Relaxed structures from a DFT study of Ga on Al's site at the Sb core of the 30° Shockley partial in AlSb (F-43m)

They can include metastable forms and reference structures, such as a clean host or a free molecule. Learned potentials proposed many of the starting structures, and made any amorphous part.

The defect in the dipole's cell (Al287GaSb288, charge -1, net moment 1 μB), relaxed in r2SCAN:
576
Lattice="23.3494 -21.4254 1.0394 22.1577 21.4254 -0.9375 0 0 17.4789" pbc="T T T"
Sb 13.615 10.242 -0.409
Al 16.158 11.125 -0.271
Al 31.303 11.14 -0.333
Sb 18.735 6.679 -0.222
Sb 26.317 6.668 -0.185
Al 21.265 7.56 -0.184
Al 28.832 7.554 -0.243
Sb 21.236 10.235 -0.197
Sb 28.798 10.226 -0.246
Al 23.762 11.122 -0.19
Sb 16.187 13.807 -0.241
Al 18.727 14.693 -0.161
Al 26.284 14.69 -0.181
Al 26.392 3.995 -0.126
Sb 23.764 13.797 -0.15
Sb 18.792 17.37 -0.068
Sb 26.309 17.364 -0.097
Al 16.57 0.447 0.027
Al 21.33 18.278 -0.039
Sb 14.111 -0.495 0.093
Al 29.275 -3.12 0.245
Al 14.147 -3.175 0.282
Sb 34.47 -3.911 0.409
Al 11.695 -6.867 0.492
Al 34.45 -6.615 0.516
Sb 11.714 -4.237 0.498
Sb 9.145 -7.632 0.642
Al 6.658 -3.149 0.776
Al 37.031 -3.067 0.904
Sb 6.713 -0.457 0.955
Al 4.259 0.482 1.046
Sb 44.883 -0.466 1.168
Al 42.391 0.446 1.23
Sb 4.613 3.14 1.317
Sb 37.198 -0.408 1.361
Al 7.187 3.996 1.398
Sb 7.245 6.681 1.49
Al 37.584 4.076 1.612
Sb 37.627 6.737 1.652
Al 9.795 7.543 1.69
Sb 12.445 3.066 1.811
Sb 35.077 3.256 1.804
Al 32.593 7.618 1.8
Sb 32.575 10.277 1.828
Al 12.349 11.168 1.751
Al 14.973 3.996 1.939
Sb 14.916 6.676 1.856
Sb 30.1 6.677 1.933
Al 17.452 7.564 1.95
Sb 17.436 10.242 1.927
Al 27.54 11.116 1.948
Sb 10.444 -0.676 2.012
Al 30.164 4.001 1.998
Sb 22.534 6.67 2.008
Al 25.055 7.556 2
Sb 25.021 10.229 1.991
Al 19.969 11.126 1.986
Sb 19.985 13.803 2.026
Sb 27.532 13.786 1.985
Al 22.513 14.696 2.046
Sb 32.746 -0.455 2.113
Sb 20.085 3.112 2.056
Sb 27.659 3.105 2.062
Al 22.605 3.997 2.071
Sb 22.564 17.372 2.138
Al 25.089 18.28 2.115
Sb 25.31 -0.461 2.212
Al 12.833 0.436 2.221
Al 20.256 0.443 2.223
Al 27.819 0.433 2.174
Sb 17.757 -0.456 2.26
Sb 20.401 -18.299 2.391
Al 22.922 -17.392 2.355
Sb 22.996 -14.716 2.436
Al 25.524 -13.825 2.448
Al 22.997 -6.691 2.441
Sb 22.936 -4.018 2.367
Al 17.888 -3.129 2.388
Al 25.457 -3.132 2.373
Al 17.979 -13.808 2.5
Sb 17.984 -11.138 2.527
Sb 25.552 -11.147 2.476
Al 20.5 -10.251 2.477
Al 28.085 -10.263 2.526
Sb 20.478 -7.578 2.458
Sb 28.078 -7.585 2.493
Al 15.432 -6.713 2.535
Sb 15.39 -4.04 2.478
Sb 30.57 -4.013 2.472
Al 33.096 -3.079 2.525
Al 30.611 -6.691 2.574
Al 10.414 -3.288 2.62
Al 35.06 0.717 2.613
Sb 33.171 -11.183 2.679
Al 12.947 -10.3 2.663
Sb 12.937 -7.643 2.693
Sb 35.721 -7.559 2.733
Al 7.886 -6.752 2.843
Sb 7.895 -4.09 2.912
Al 38.271 -6.704 2.973
Al 8.177 0.44 3.037
Sb 38.329 -4.025 3.064
Al 40.892 -3.147 3.166
Sb 3.07 -0.463 3.229
Al 0.582 0.455 3.294
Sb 41.151 -0.477 3.398
Al 38.655 0.396 3.501
Sb 8.512 3.075 3.568
Sb 38.806 3.097 3.747
Al 11.09 3.91 3.934
Sb 11.081 6.615 3.902
Al 36.373 7.611 3.857
Al 33.874 4.179 4
Sb 33.834 6.818 3.992
Al 13.615 7.55 4.018
Sb 13.618 10.247 3.962
Al 31.317 11.143 4.034
Sb 18.733 6.675 4.149
Al 28.839 7.568 4.123
Sb 28.805 10.239 4.123
Al 16.158 11.134 4.101
Sb 16.18 13.818 4.133
Sb 16.269 3.11 4.164
Sb 31.431 3.106 4.17
Al 18.799 4 4.222
Al 26.391 3.996 4.241
Sb 26.325 6.671 4.182
Al 21.262 7.559 4.187
Sb 21.239 10.235 4.172
Al 23.765 11.126 4.18
Sb 23.775 13.802 4.218
Al 18.721 14.697 4.214
Al 26.298 14.698 4.188
Al 31.526 0.41 4.323
Sb 23.88 3.106 4.266
Sb 18.779 17.373 4.315
Sb 26.348 17.376 4.267
Al 21.317 18.279 4.338
Sb 21.539 -0.455 4.407
Sb 29.026 -0.463 4.404
Al 16.451 0.443 4.413
Al 24.043 0.435 4.387
Sb 24.168 -18.292 4.533
Al 21.664 -3.126 4.542
Sb 13.946 -0.474 4.494
Al 19.149 -17.402 4.593
Al 26.707 -17.39 4.551
Sb 26.786 -14.713 4.635
Al 21.737 -13.825 4.63
Sb 24.265 -7.582 4.636
Al 19.213 -6.691 4.644
Sb 19.154 -4.02 4.576
Sb 26.736 -4.025 4.581
Al 14.111 -3.145 4.649
Al 29.261 -3.125 4.623
Sb 19.219 -14.722 4.668
Al 29.329 -13.834 4.706
Sb 21.756 -11.148 4.66
Sb 29.366 -11.148 4.722
Al 16.725 -10.254 4.723
Al 24.281 -10.258 4.658
Sb 16.703 -7.586 4.711
Al 26.793 -6.7 4.664
Sb 14.22 -11.159 4.825
Al 31.906 -10.258 4.841
Sb 31.922 -7.561 4.782
Sb 34.488 -3.91 4.773
Al 11.65 -6.715 4.861
Al 34.456 -6.616 4.882
Sb 11.616 -4.036 4.868
Sb 9.143 -7.617 5.011
Al 6.716 -3.149 5.144
Al 35.119 0.717 5.228
Al 37.071 -3.102 5.253
Sb 6.939 -0.467 5.256
Al 4.426 0.451 5.37
Sb 44.826 -0.464 5.562
Al 42.329 0.446 5.636
Sb 37.431 -0.476 5.712
Sb 4.642 3.124 5.676
Al 7.208 3.987 5.752
Sb 7.256 6.674 5.849
Al 37.61 4.08 5.95
Sb 37.635 6.74 6.019
Sb 35.12 3.233 6.128
Al 9.804 7.539 6.056
Al 12.349 11.17 6.121
Sb 12.42 3.055 6.191
Sb 14.91 6.667 6.23
Al 32.586 7.633 6.203
Sb 32.572 10.29 6.213
Al 14.955 3.982 6.316
Al 30.153 4.008 6.335
Sb 30.095 6.684 6.303
Al 17.447 7.559 6.319
Sb 17.436 10.238 6.294
Al 27.54 11.116 6.319
Sb 20.087 3.113 6.425
Sb 27.65 3.107 6.432
Al 22.607 3.997 6.441
Sb 22.536 6.67 6.377
Al 25.056 7.556 6.367
Sb 25.021 10.229 6.36
Al 19.97 11.124 6.354
Sb 19.991 13.8 6.391
Sb 27.53 13.785 6.36
Al 22.52 14.697 6.411
Sb 32.965 -0.394 6.466
Sb 22.58 17.373 6.498
Al 25.106 18.285 6.473
Sb 17.763 -0.455 6.59
Sb 25.277 -0.464 6.602
Al 20.26 0.443 6.57
Al 27.776 0.434 6.574
Al 22.914 -17.394 6.729
Sb 22.93 -4.019 6.743
Al 17.877 -3.126 6.747
Al 25.449 -3.134 6.746
Al 12.663 0.416 6.675
Sb 20.389 -18.3 6.765
Sb 22.993 -14.716 6.807
Al 25.522 -13.82 6.819
Sb 25.554 -11.142 6.845
Al 20.5 -10.249 6.85
Sb 20.474 -7.576 6.833
Al 22.993 -6.691 6.814
Sb 15.377 -4.032 6.832
Sb 30.595 -3.992 6.836
Al 17.984 -13.803 6.867
Sb 17.984 -11.134 6.9
Al 28.089 -10.257 6.896
Sb 28.089 -7.576 6.862
Al 15.428 -6.703 6.895
Al 30.624 -6.675 6.941
Al 33.127 -3.044 6.882
Sb 33.174 -11.186 7.048
Al 12.942 -10.285 7.01
Sb 12.929 -7.626 7.01
Sb 35.718 -7.557 7.105
Al 10.395 -3.24 7.136
Al 7.883 -6.748 7.22
Sb 7.887 -4.091 7.312
Al 38.265 -6.699 7.355
Sb 38.312 -4.018 7.462
Al 40.872 -3.137 7.548
Sb 3.131 -0.456 7.537
Al 8.062 0.453 7.549
Sb 10.43 -0.647 7.579
Al 0.635 0.453 7.62
Sb 41.06 -0.46 7.817
Al 38.556 0.472 7.958
Sb 8.477 3.094 7.955
Sb 38.79 3.146 8.13
Al 36.369 7.614 8.222
Al 11.069 3.904 8.31
Al 33.872 4.057 8.342
Sb 11.075 6.612 8.276
Sb 33.859 6.728 8.349
Sb 13.618 10.245 8.331
Al 13.609 7.549 8.388
Al 31.302 11.152 8.407
Sb 16.277 3.106 8.533
Sb 31.396 3.133 8.528
Sb 18.736 6.68 8.519
Al 28.832 7.558 8.496
Sb 21.238 10.237 8.543
Sb 28.799 10.23 8.494
Al 16.16 11.128 8.469
Al 23.764 11.125 8.549
Sb 16.19 13.81 8.499
Al 31.611 0.47 8.609
Sb 23.877 3.104 8.639
Al 18.798 4.005 8.59
Al 26.39 3.996 8.614
Sb 26.317 6.669 8.554
Al 21.264 7.561 8.556
Sb 23.769 13.801 8.59
Al 18.73 14.695 8.578
Al 26.289 14.697 8.558
Sb 26.326 17.372 8.642
Sb 29.104 -0.453 8.737
Sb 18.798 17.372 8.671
Al 21.338 18.279 8.7
Sb 14.063 -0.47 8.829
Sb 21.498 -0.455 8.787
Al 16.532 0.441 8.776
Al 24.007 0.432 8.77
Sb 24.181 -18.294 8.894
Al 26.721 -17.394 8.906
Sb 19.136 -4.015 8.946
Sb 26.747 -4.018 8.947
Al 21.648 -3.126 8.913
Al 19.15 -17.396 8.97
Sb 19.219 -14.718 9.04
Sb 26.793 -14.716 8.996
Al 21.738 -13.824 9.001
Sb 21.761 -11.147 9.029
Al 24.285 -10.256 9.028
Sb 24.272 -7.58 9.003
Al 19.199 -6.688 9.015
Al 26.8 -6.694 9.031
Al 14.116 -3.147 9.02
Al 29.275 -3.12 8.984
Al 29.337 -13.842 9.068
Sb 29.368 -11.155 9.089
Al 16.713 -10.252 9.092
Sb 16.685 -7.581 9.082
Sb 34.47 -3.912 9.148
Sb 14.199 -11.143 9.191
Al 31.906 -10.26 9.208
Sb 31.918 -7.564 9.153
Al 11.688 -6.82 9.237
Sb 11.681 -4.191 9.245
Al 34.45 -6.616 9.255
Sb 9.145 -7.62 9.383
Al 6.677 -3.127 9.521
Al 37.031 -3.068 9.643
Sb 6.764 -0.442 9.711
Al 4.3 0.468 9.779
Sb 44.899 -0.465 9.904
Al 42.403 0.444 9.968
Sb 37.198 -0.408 10.101
Sb 4.619 3.134 10.055
Al 7.19 3.996 10.133
Sb 7.247 6.681 10.229
Al 37.584 4.077 10.35
Sb 37.627 6.738 10.389
Al 9.799 7.54 10.427
Sb 35.077 3.257 10.542
Al 32.592 7.622 10.538
Al 12.35 11.168 10.491
Sb 12.436 3.056 10.556
Sb 14.914 6.673 10.597
Sb 32.574 10.281 10.565
Al 14.959 3.991 10.679
Al 30.164 4.002 10.737
Sb 22.532 6.669 10.749
Sb 30.1 6.679 10.672
Al 17.449 7.562 10.689
Al 25.053 7.556 10.74
Sb 17.436 10.241 10.667
Sb 25.02 10.229 10.73
Al 19.969 11.127 10.725
Al 27.538 11.117 10.687
Sb 27.531 13.787 10.726
Sb 20.08 3.111 10.796
Sb 27.659 3.106 10.801
Al 22.601 3.996 10.811
Sb 19.986 13.804 10.765
Al 22.515 14.698 10.784
Sb 10.377 -0.655 10.874
Sb 25.309 -0.461 10.949
Sb 32.746 -0.455 10.851
Al 27.819 0.433 10.912
Sb 22.571 17.374 10.877
Al 25.098 18.283 10.852
Sb 17.731 -0.452 11.01
Al 12.759 0.414 10.985
Al 20.236 0.441 10.967
Sb 20.406 -18.3 11.129
Al 22.927 -17.395 11.093
Sb 22.934 -4.017 11.104
Al 17.872 -3.124 11.13
Al 25.455 -3.132 11.111
Sb 22.999 -14.718 11.174
Al 17.979 -13.807 11.238
Al 25.528 -13.827 11.185
Sb 25.553 -11.149 11.214
Al 20.5 -10.25 11.215
Sb 20.477 -7.577 11.195
Sb 28.079 -7.586 11.231
Al 22.996 -6.69 11.179
Sb 15.37 -4.025 11.214
Sb 30.571 -4.014 11.211
Sb 17.983 -11.137 11.264
Al 28.087 -10.265 11.262
Al 15.422 -6.698 11.276
Al 30.612 -6.691 11.312
Al 33.097 -3.079 11.264
Sb 33.173 -11.185 11.419
Al 12.942 -10.283 11.404
Sb 12.925 -7.623 11.436
Al 10.4 -3.23 11.398
Al 35.06 0.718 11.351
Sb 35.722 -7.559 11.472
Al 7.883 -6.744 11.585
Al 38.272 -6.704 11.713
Sb 7.895 -4.086 11.662
Sb 38.331 -4.024 11.803
Al 40.894 -3.147 11.904
Al 8.192 0.435 11.866
Sb 3.093 -0.459 11.968
Al 0.6 0.453 12.033
Sb 41.154 -0.477 12.133
Al 38.658 0.396 12.237
Sb 8.494 3.085 12.317
Sb 38.808 3.097 12.484
Sb 11.079 6.612 12.645
Al 36.373 7.61 12.593
Al 11.072 3.904 12.668
Al 33.874 4.178 12.738
Sb 33.834 6.817 12.729
Sb 13.617 10.245 12.702
Al 13.612 7.548 12.756
Al 16.157 11.133 12.84
Al 31.316 11.14 12.773
Sb 16.26 3.103 12.903
Sb 31.432 3.105 12.908
Sb 18.729 6.671 12.889
Sb 26.325 6.67 12.921
Al 21.258 7.557 12.926
Al 28.839 7.567 12.862
Sb 21.237 10.233 12.911
Sb 28.804 10.238 12.861
Al 23.762 11.124 12.919
Sb 16.18 13.817 12.873
Al 26.295 14.697 12.927
Sb 23.88 3.106 13.005
Al 18.791 3.995 12.962
Al 26.391 3.996 12.98
Sb 23.773 13.801 12.958
Al 18.721 14.697 12.953
Sb 26.343 17.375 13.012
Sb 21.54 -0.456 13.141
Sb 29.027 -0.463 13.141
Al 24.043 0.435 13.124
Al 31.527 0.409 13.061
Sb 18.779 17.373 13.053
Al 21.317 18.279 13.075
Al 16.42 0.436 13.175
Sb 24.17 -18.293 13.272
Al 19.151 -17.403 13.33
Al 26.709 -17.391 13.284
Sb 19.153 -4.021 13.309
Sb 26.737 -4.026 13.318
Al 21.663 -3.128 13.279
Sb 13.901 -0.472 13.272
Sb 19.22 -14.723 13.405
Sb 26.788 -14.713 13.373
Al 21.738 -13.826 13.366
Al 29.33 -13.831 13.442
Sb 21.757 -11.149 13.397
Al 24.282 -10.259 13.395
Sb 16.702 -7.585 13.444
Sb 24.265 -7.583 13.373
Al 19.213 -6.692 13.381
Al 26.794 -6.701 13.402
Al 14.1 -3.141 13.401
Al 29.262 -3.125 13.361
Sb 29.366 -11.146 13.461
Al 16.725 -10.254 13.459
Sb 31.922 -7.561 13.522
Sb 34.488 -3.91 13.512
Sb 14.22 -11.16 13.557
Al 31.907 -10.258 13.579
Al 11.645 -6.709 13.619
Al 34.457 -6.616 13.621
Sb 11.604 -4.028 13.634
Sb 9.141 -7.621 13.75
Al 6.709 -3.149 13.888
Al 37.071 -3.102 13.992
Sb 6.911 -0.463 14.047
Al 35.119 0.717 13.966
Al 4.407 0.457 14.14
Sb 44.827 -0.463 14.296
Sb 37.432 -0.476 14.449
Al 42.329 0.446 14.373
Sb 4.633 3.13 14.42
Al 7.194 4.002 14.485
Sb 7.25 6.685 14.593
Al 37.611 4.078 14.687
Sb 37.636 6.738 14.755
Al 9.8 7.543 14.793
Sb 12.399 3.041 14.938
Sb 35.121 3.233 14.866
Al 32.586 7.628 14.942
Al 12.349 11.17 14.86
Sb 14.902 6.656 14.97
Sb 30.094 6.682 15.041
Sb 17.431 10.232 15.034
Sb 32.573 10.284 14.95
Al 14.945 3.969 15.054
Al 30.154 4.006 15.074
Sb 22.535 6.669 15.116
Al 17.441 7.552 15.059
Al 25.056 7.554 15.106
Sb 25.019 10.226 15.099
Al 19.966 11.119 15.094
Al 27.538 11.111 15.058
Sb 19.987 13.797 15.131
Sb 27.525 13.78 15.1
Sb 32.965 -0.394 15.205
Sb 20.089 3.111 15.163
Sb 27.651 3.106 15.171
Al 22.608 3.996 15.18
Al 22.515 14.694 15.15
Sb 22.57 17.37 15.239
Al 25.094 18.283 15.212
Sb 17.778 -0.461 15.322
Sb 25.28 -0.465 15.337
Al 20.272 0.442 15.306
Al 27.778 0.433 15.312
Sb 20.389 -18.299 15.504
Al 22.914 -17.393 15.466
Sb 22.993 -14.716 15.546
Sb 22.932 -4.02 15.478
Al 17.887 -3.132 15.487
Al 25.451 -3.135 15.484
Al 12.652 0.413 15.496
Al 17.985 -13.805 15.604
Al 25.521 -13.819 15.556
Sb 17.986 -11.136 15.636
Sb 25.554 -11.141 15.584
Al 20.502 -10.251 15.587
Al 28.089 -10.256 15.635
Sb 20.476 -7.579 15.569
Sb 28.088 -7.575 15.601
Al 15.435 -6.715 15.634
Al 22.995 -6.693 15.552
Sb 15.389 -4.044 15.564
Sb 30.595 -3.991 15.575
Al 33.127 -3.044 15.621
Al 12.946 -10.301 15.747
Sb 12.938 -7.646 15.745
Al 30.624 -6.675 15.679
Sb 33.172 -11.184 15.789
Sb 35.717 -7.557 15.845
Al 10.384 -3.276 15.918
Al 7.88 -6.765 15.958
Al 38.264 -6.7 16.094
Sb 7.873 -4.107 16.055
Sb 38.311 -4.018 16.201
Al 40.871 -3.137 16.287
Sb 3.102 -0.457 16.288
Ga 7.993 0.471 16.316
Al 0.613 0.456 16.365
Sb 10.36 -0.66 16.535
Sb 41.058 -0.459 16.553
Al 38.554 0.472 16.696
Sb 8.456 3.095 16.688
Sb 38.789 3.146 16.869
Sb 11.066 6.613 17.017
Al 36.372 7.605 16.96
Al 11.056 3.906 17.051
Al 33.872 4.054 17.082
Sb 33.859 6.725 17.088
Al 13.606 7.545 17.127
Al 31.611 0.469 17.348
Sb 16.281 3.107 17.269
Sb 31.396 3.132 17.267
Al 18.804 4.005 17.327
Sb 23.879 3.104 17.377
Sb 21.51 -0.457 17.522
Sb 29.103 -0.453 17.477
Al 24.015 0.432 17.507
Sb 24.175 -18.291 17.635
Al 26.713 -17.388 17.647
Al 19.149 -17.396 17.709
Sb 26.788 -14.711 17.737
Al 21.737 -13.823 17.74
Sb 24.271 -7.58 17.743
Sb 19.146 -4.021 17.683
Sb 26.747 -4.018 17.686
Al 21.656 -3.128 17.651
Sb 19.218 -14.717 17.779
Al 29.332 -13.837 17.811
Sb 29.365 -11.151 17.831
Sb 21.76 -11.146 17.768
Al 16.717 -10.26 17.83
Al 24.284 -10.256 17.767
Sb 16.693 -7.59 17.819
Al 19.206 -6.694 17.753
Al 26.8 -6.694 17.77
Sb 14.204 -11.154 17.929
Al 31.905 -10.258 17.948
Sb 31.917 -7.562 17.892
